HSE06 ΔSCF on r²SCAN geometries predicts that amorphous In-Ga-Zn oxide (In:Ga:Zn = 3:1:1) (defect-free) (remark: such values missed their lab check; a learned potential made the glass) has a change in the mean binding-energy difference O 1s less In 3d (relative to crystalline In2O3, highest of 8 quenched samples) of 0.03 eV, a scatter (1σ) of the change in the mean binding-energy difference O 1s less In 3d (over 8 quenched samples) of 0.05 eV, a change in the mean binding-energy difference O 1s less Zn 2p (relative to crystalline ZnO, mean over 8 quenched samples) of -0.40 eV, a change in the mean binding-energy difference O 1s less Zn 2p (relative to crystalline ZnO, lowest of 8 quenched samples) of -0.48 eV, a change in the mean binding-energy difference O 1s less Zn 2p (relative to crystalline ZnO, highest of 8 quenched samples) of -0.30 eV and a scatter (1σ) of the change in the mean binding-energy difference O 1s less Zn 2p (over 8 quenched samples) of 0.07 eV.

r²SCAN ΔSCF gives the amorphous phase of In-Ga-Zn-O with 2:3:1 cation stoichiometry (quenched structure 5, no defects) (remark: such values missed their lab check; a learned potential made the glass) a change in the mean binding-energy difference O 1s less In 3d (relative to crystalline In2O3) of 0.27 eV, a change in the mean binding-energy difference O 1s less Ga 2p (relative to crystalline β-Ga2O3) of -0.24 eV and a change in the mean binding-energy difference O 1s less Zn 2p (relative to crystalline ZnO) of -0.30 eV.

LAK ΔSCF on r²SCAN geometries gives the amorphous phase of In-Ga-Zn-O with 1:2:1 cation stoichiometry (quenched structure 6, no defects) (remark: such values missed their lab check; a learned potential made the glass) a change in the mean binding-energy difference O 1s less In 3d (relative to crystalline In2O3) of 0.21 eV, a change in the mean binding-energy difference O 1s less Ga 2p (relative to crystalline β-Ga2O3) of -0.24 eV and a change in the mean binding-energy difference O 1s less Zn 2p (relative to crystalline ZnO) of -0.28 eV.

LAK ΔSCF on r²SCAN geometries predicts that amorphous indium-gallium oxide (1:5 In:Ga) (quenched structure 6, no defects) (remark: such values missed their lab check; a learned potential made the glass) has a change in the mean binding-energy difference O 1s less In 3d (relative to crystalline In2O3) of 0.21 eV and a change in the mean binding-energy difference O 1s less Ga 2p (relative to crystalline β-Ga2O3) of -0.09 eV.

r²SCAN ΔSCF predicts that melt-quenched amorphous InGaZnO4 (quench rate 3 K/ps) (non-defective) (remark: such values missed their lab check; a learned potential made the glass) has a change in the mean binding-energy difference O 1s less In 3d (relative to crystalline In2O3, highest of 8 quenched samples) of 0.20 eV, a scatter (1σ) of the change in the mean binding-energy difference O 1s less In 3d (over 8 quenched samples) of 0.06 eV, a change in the mean binding-energy difference O 1s less Zn 2p (relative to crystalline ZnO, mean over 8 quenched samples) of -0.33 eV, a change in the mean binding-energy difference O 1s less Zn 2p (relative to crystalline ZnO, lowest of 8 quenched samples) of -0.45 eV, a change in the mean binding-energy difference O 1s less Zn 2p (relative to crystalline ZnO, highest of 8 quenched samples) of -0.17 eV and a scatter (1σ) of the change in the mean binding-energy difference O 1s less Zn 2p (over 8 quenched samples) of 0.09 eV.